Calculated properties

| formula | symmetry | system | method | remark | result |
|---|---|---|---|---|---|
| gas-phase dissociative ionization e⁻ + tBuSH → CH3C(CH2)(CH3)SH⁺ (rearranged) + H + 2 e⁻ | - | parent molecule: tert-butanethiol | B2GP-PLYP-D3(BJ)//ωB97X-D3(BJ) | not checked against measurements | minimum energy thermochemically required for the reaction at 0 K 10.37 eV |
| amorphous WO<sub>3</sub> slab with a surface OH density of 4.1 per nm², modeling the native oxide on tungsten | - | reaction MoCl5 → MoCl4* + Cl* at a full inhibitor layer of (dimethylamino)trimethylsilane (bound by SiMe3(NMe2) + H* → SiC3H9* + C2H7N; 2.7 per nm²), cell footprint 1.46 nm² | HSE06-D3(BJ)//r2SCAN+rVV10 | not checked against measurements; a higher saddle may lie on the way; an unconfirmed saddle; one patch of a glass that a learned potential made | ΔE‡ relative to the separated reactants 0.40 eV; activation energy from the adsorbed state 1.03 eV; E<sub>TS</sub>(inhibited) − E<sub>TS</sub>(uninhibited), each at its best site 1.34 eV |
| (2×2)-O_hcp/Ru(0001) at θ_O = 0.25 | - | surface Ru atom (bonded to 9 Ru, and to Cl of the adsorbate; 1.2 Å below the adsorbate-free surface's top heavy atom; one of 2 alike) beside reacted SiH2Cl2 (split into ClHSi (on O and Ru), H (on Ru) and Cl (on Ru)), 0.99 nm⁻² coverage | r2SCAN on r2SCAN+rVV10 geometries | other products may be lower | net Bader charge of the ruthenium atom in the ground state 0.12 e; final-state partial charge on Ru from Bader analysis, including the charge of the core hole -0.17 e |
| MoSi<sub>2</sub> (moly disilicide) | No. 139 | structure type C11b, tensile axis [100], superposed hydrostatic tension held at 2 GPa, other stresses relaxed, hydrostatic state taken as zero stress and strain | DFT-r2SCAN | - | length of the most stretched Si–Si bond at 0% tensile strain 2.638 Å; length of the most stretched Si–Si bond at 1% tensile strain 2.645 Å; length of the most stretched Si–Si bond at 2.5% tensile strain 2.656 Å; length of the most stretched Si–Si bond at 5% tensile strain 2.676 Å; length of the most stretched Si–Si bond at 7.5% tensile strain 2.697 Å; length of the most stretched Si–Si bond at 10% tensile strain 2.719 Å |
| HfO<sub>2</sub> (hafnium dioxide) | No. 29 | W–vacancy pair moving on the Hf sublattice, path: the lowest for long-range travel along one line, charge -2 | DFT-PBEsol | a rival form or path lies close; not checked against measurements | ΔV<sub>m</sub> (> 0 if the migration barrier rises under compression) 0.3 Å3; biaxial strain sensitivity of the activation energy for migration, (001) plane, tension positive 132 meV/%; strain coefficient of the migration energy under uniaxial tension along [100] -40 meV/% |
| a-Si<sub>3</sub>N<sub>4</sub> with an areal density of 4.3 per nm² for NH<sub>2</sub> and 4.3 per nm² for NH | - | reaction N-H* + HfCl4 → N-HfCl3* + HCl at a full inhibitor layer of methanesulfonic acid (bound by MeSO3H + NH2* → CH3SO3* + NH3; 3.4 per nm²), less one molecule per cell,, supercell area 1.16 nm², p<sub>gas</sub> = 10 Pa | transition-state theory on rev-vdW-DF2//r2SCAN+rVV10 | not checked against measurements; an unconfirmed saddle; its edge-sharing tetrahedra may be unusually reactive; one patch of a glass that a learned potential made; the slab has a lower form; with estimated vibrations | E<sub>a</sub>(from adsorbed state, 250 °C) in the Arrhenius rate law 1.25 eV; log10 of the forward rate constant from the adsorbed state (s⁻¹) at 250 °C 1.0; log10 of the reverse rate constant in s⁻¹ at 250 °C 8.5; log10 of the probability of reaction per gas-surface collision at 250 °C -6.9 |
| AlH(CH<sub>3</sub>)F* → AlHF* + CH<sub>3</sub>* reaction on aluminum-terminated γ-TiAl(110) | - | - | rev-vdW-DF2 | this method puts whole depositions too far uphill | reaction energy with each species adsorbed separately 0.50 eV |
| amorphous In-Ga-Zn-O (In:Ga:Zn = 4:1:1) | - | O atom (bonded to 2 In and 2 Zn; 3.15 Å from the defect) at an O vacancy (charge 0; the missing O was bonded to 1 In, 1 Ga and 2 Zn; nearest metals Ga at 1.6 Å, In at 1.7 Å, Zn at 2.4 Å, Zn at 2.5 Å and Zn at 3.5 Å) | DFT-r2SCAN | such values missed their lab check; a learned potential made the glass | nuclear quadrupole coupling constant C_Q of ¹⁷O -1.71 MHz; EFG asymmetry parameter η 0.72 |
| SiH<sub>3</sub>Cl(a) → SiH<sub>2</sub>Cl(a) + H(a) on the Mo(111) facet | - | - | optB88-vdW//rev-vdW-DF2 | the same calculation in rev-vdW-DF2 missed its lab check; it probably has a faster way to split | E<sub>TS</sub> − E<sub>IS</sub>, with the adsorbed reactant as initial state 0.02 eV; E<sub>TS</sub> relative to the gas-phase reactant -1.83 eV |
| O/TiN(111) (1 ML in bulk-continuation N sites, 1/3 of the O present as OH) | - | C atom (in C7H18NSi, which has no bond to the surface; bonded to 3 H and Si; C-Si 1.87 Å) of reacted trimethyl(pyrrolidino)silane (turned into C7H18NSi (with H from the slab, with no bond to the surface)), 1.08 nm⁻² coverage | r2SCAN ΔSCF on r2SCAN+rVV10 geometries | its lab check passed, but had no case like this; an idealized termination; other products may be lower; a charge-transfer final state, so the main line may lie higher | C 1s core-level binding energy (CLBE, Fermi-level reference, aligned to one measured peak) 286.28 eV |
| gas-phase reaction PHMe2 → PMe2 + H | - | - | CCSD(T)//PBE0-D3(BJ) | - | bond dissociation enthalpy at 298 K 333.8 kJ mol⁻¹ |
| SiO2 on Si0.75Ge0.25(110) strained to Si | - | Si dangling bond (backed by three Si, a centre of the Pb family) near the interface, 0.7 Å into the Si0.75Ge0.25 from interface 2, total charge 0, reaction: Si• + H2 → Si-H + H | HISS + transition-state theory with a kT/h prefactor | one path at one site in one model; the released atom ends up bonded, not free; the same calculation in HSE06 missed its lab check | order of magnitude, log10(k/s⁻¹), of the forward rate with zero-point vibrational energy correction at 125 °C 1.0; order of magnitude, log10(k/s⁻¹), of the forward rate with zero-point vibrational energy correction at 400 °C 6.1; log10 of the ZPE-corrected reverse rate constant in s⁻¹ at 125 °C 7.4; log10 of the ZPE-corrected reverse rate constant in s⁻¹ at 400 °C 9.9 |
| gaseous Fe(PF3)3⁺ | - | quartet, cation of: tris(trifluorophosphine)iron | ωB97X-D3(BJ) | - | distance from central Fe to ligand P 2.327 Å; minimum P-Fe-P angle 112 °; largest angle subtended at Fe by two P atoms 114 ° |
| Zr (zirconium) | No. 194 | I1 stacking fault on (0001), 3% compressive strain normal to the plane, including the work done against the constant normal stress | LDA on r2SCAN geometries | not checked against measurements | fault energy per unit area 153 mJ/m² |
| a-InGaZnO<sub>4</sub> | - | Ga atom (bonded to 4 O; 2.97 Å from the defect) at interstitial H (charge +1; as a hydroxyl; nearest metals Ga at 2.4 Å, Zn at 2.5 Å, Zn at 2.7 Å, Zn at 2.8 Å and Ga at 3.0 Å) | LAK on r2SCAN geometries | such values missed their lab check; a learned potential made the glass | nuclear quadrupole coupling constant C_Q of ⁷¹Ga 13.9 MHz |
| alpha-quartz SiO2 | P3221 | N on O's site next to P on Si's site, charge +1, spin 1/2, about C1 symmetry, nucleus: N with 1 P at 1.62 Å and 1 Si at 1.75 Å, part of the defect and with the most spin | PBEsol on HSE06 geometries | - | isotropic ¹⁴N hfcc 17.9 MHz; dipolar hyperfine coupling T of ¹⁴N (A∥ = A<sub>iso</sub> + 2T) 34.7 MHz; local spin population from Voronoi analysis 0.741 electrons |
| Si(111), with one H on each top Si atom, after replacing 5.2 H per nm² by I | - | removal of one surface atom as SiI2(g), 1.15 nm² cell | rev-vdW-DF2//r2SCAN+rVV10 | not checked against measurements; an upper bound | lowest-energy removal cost among the sites examined, any ligands taken off the surface 5.28 eV |
| surface reaction SiCl<sub>2</sub>_ads → SiCl_ads + Cl_ads on NiSi(111), Ni/Si termination | - | - | harmonic transition-state theory on optB88-vdW//rev-vdW-DF2 | the same calculation in rev-vdW-DF2 missed its lab check on barriers | log10(k<sub>f</sub>/s⁻¹) at 200 °C 7.5; log10(k<sub>f</sub>/s⁻¹) at 300 °C 8.3; log10(k<sub>f</sub>/s⁻¹) at 400 °C 8.9; log10 k<sub>b</sub> (s⁻¹ per site, unit coverages) at 300 °C 1.8; log10 of the reactive sticking probability at 300 °C 0.0 |
| the gas-phase dissociative electron attachment e⁻ + Si(iBu)Cl2 → Si(iBu)Cl⁻ + Cl | - | - | r2SCAN-D4//ωB97X-D3(BJ) | not checked against measurements | minimum energy thermochemically required for the reaction at 0 K 2.59 eV |
| hydrogenated a-SiCN containing 39 atom % H (Si<sub>36</sub>N<sub>22</sub>C<sub>28</sub>H<sub>54</sub> supercell) | - | reaction Si-CH3 + HF → Si-F + CH4 of one molecule with one Si-CH3 bond, single typical site: bond length 1.87 Å, Si under attack with 2 N and 2 C neighbors, departing C with 3 H and 1 Si neighbors and angles to the bond of 107°, 111° and 115° | rev-vdW-DF2 on r2SCAN+rVV10 geometries | the same calculation in r2SCAN+rVV10 missed its lab check on reaction energies; the glass is a bond-switching model | E<sub>products</sub> − E<sub>reactants</sub> (free molecule and empty glass as reactants, byproduct removed to the gas phase) -1.58 eV |
| fluorinated w-ZnO(10-10) (11.9 F/nm²) | - | reaction Zn(N2H4)2* + 2 F* → Zn vacancy + ZnF2(N2H4)2(g) at a top Zn atom (originally bonded to 4 F and 1 O), simulation cell with a 1.34 nm² cross-section parallel to the surface | RPBE//r2SCAN+rVV10 | not checked against measurements; a state may be metastable; the surface is metastable, as it has a lower form | desorption energy (E<sub>des</sub>) of the etch product 1.14 eV |
| gaseous [W(NMe2)5]2 | - | - | r2SCAN-D4//PBE0-D3(BJ) | a ground state's spin is unsure | S–T gap (positive when the singlet is lower) 0.0 kJ mol⁻¹ |
| the transition state for diffusion of F into the Al/Ni-terminated NiAl(110) surface | - | 1.4 F atoms/nm², between its most stable site up to 2.15 Å deep and that 2.15 to 4.3 Å deep | rev-vdW-DF2 | - | F height above the topmost atoms of the clean surface -2.01 Å; distance between F and the closest Al atom 1.83 Å; distance between F and the closest Ni atom 1.97 Å; Bader effective charge of F -0.98 e |
| ZrO<sub>2</sub>:Cr (Pca2₁, 18.8% cation-site substitution, 4.69% of O sites vacant for charge balance) | - | σ = 0, Zr<sub>26</sub>Cr<sub>6</sub>O<sub>61</sub> SQS (one configuration), monodomain, direction 1 = longest axis, direction 3 = +P defined from the fluorite structure | DFT-PBEsol | not checked against measurements | stiffness matrix element C44 70 GPa; stiffness matrix element C55 44 GPa; stiffness matrix element C66 76 GPa |